Computed values

Within r2SCAN+rVV10, a (110)-oriented surface of Al5 As3 S3 (Pna21, orthorhombic) is found to have a specific surface energy of 0.82 J/m^2.
Within r2SCAN, the (10-2) surface of SnIrI5 (P21) is found to have a specific surface energy of 0.03 J/m^2.
Within r2SCAN, a (21-2)-oriented surface of Mg5 Y1 (P21/m, monoclinic) is found to have a specific surface energy of 0.87 J/m^2.
A (211)-oriented surface of Cd1 Hf1 Mg1 S4 (Imma, orthorhombic) was studied in r2SCAN+rVV10, where its specific surface energy equals 0.72 J/m^2.
A (116)-oriented surface of Fe2 Sc1 Si2 (I4/mmm, tetragonal) was studied in r2SCAN, where its specific surface energy equals 1.88 J/m^2.
The (110) surface of LaCoGe2 (Cmcm) was studied in r2SCAN, where its specific surface energy equals 1.17 J/m^2.
Within r2SCAN, a (110)-oriented surface of Co1 Ru1 Y2 (Fm-3m, cubic) is found to have a specific surface energy of 1.53 J/m^2.
A (001)-oriented surface of Bi2 Ni5 Ta1 (I4/mmm, tetragonal) (NM calculation) was studied in r2SCAN+rVV10, where its specific surface energy equals 0.39 J/m^2.
A (221)-oriented surface of Cu16 Mg8 Ru1 S8 Se24 Si7 (Cm, monoclinic) was studied in r2SCAN (remark: may be polar), where its specific surface energy equals 0.57 J/m^2.
Within r2SCAN, a (01-13)-oriented surface of N5 Tb4 Zr2 (P-3m1, trigonal) is found to have a specific surface energy of 1.24 J/m^2.
A (10-1)-oriented surface of O6 Si2 Sn1 (C2/c, monoclinic) was studied in r2SCAN, where its specific surface energy equals 1.32 J/m^2.
A (001)-oriented surface of Ru1 Si1 (Pnma, orthorhombic) was studied in r2SCAN, where its specific surface energy equals 2.19 J/m^2.